Calculated properties

A Ga atom (bonded to 4 O at 1.83 to 1.91 Å) in a-InGaZnO4 (cooling rate 270 K/ps) (pristine, quenched model 2) was studied in DFT-r2SCAN (remark: such values missed their lab check; a learned potential made the glass), where its gallium-71 quadrupolar coupling C_Q equals 14.0 MHz and its quadrupolar asymmetry parameter ηQ equals 0.67.